Simulation summary

## Sc1 Ti3 (space group Pmmn), neutral Sc antisite on the Ti site ($\mathrm{Sc_{Ti}}$) (site 1 of 2), 32-atom cell
PBEsol results
density of electronic states g(E) within roughly 0.4 eV on either side of the Fermi level: 1.259 states/eV per atom

## MgNiSi (space group Pnma)
LDA results
density of electronic states g(E) within roughly 0.4 eV on either side of the Fermi level: 0.370 states/eV per atom

## RaS2 (space group C2/c), (010) surface, 9.6 Å film
r2SCAN results
E$_{vac}$ − E$_{CBM}$: 2.33 eV

## Hf1 S4 Sn1 (space group C2/c), 2D slab, 2 layers
HLE17 results
E$_{vac}$ − E$_{CBM}$: 6.99 eV

## YTiIr2Al (space group I-4m2)
r2SCAN results
density of electronic states g(E) within roughly 0.2 eV on either side of the Fermi level: 0.693 states/eV per atom

## In5 La3 (space group Cmcm), Ga at the In position ($\mathrm{Ga_{In}}$) (site 2 of 3), 10% Ga
r2SCAN results
density of electronic states g(E) within roughly 0.4 eV on either side of the Fermi level: 0.693 states/eV per atom

## Al1 Cu2 Pt1 Sc4 (space group R-3m), (11-20) surface plane, 9.2 Å film
r2SCAN results
surface energy: 1.35 J/m²

## Mo6BiSe8 (space group R-3), Br substituting for Se (4-fold site), 1 in 16
OFR2 results
remark: doubtful: the cells may differ in a second way, such as a distortion that only some of them made, so their differences needn't come from the stated change
density of electronic states g(E) within roughly 0.4 eV on either side of the Fermi level: 0.338 states/eV per atom